Formula & Case & Functional & Centre-to-ligand Sc–H distance [Å] & Angle subtended at Sc by two H atoms [°] \\
\hline
gaseous ScH2 & name: scandium dihydride & ωB97X-D3(BJ) & 1.837 & 125 \\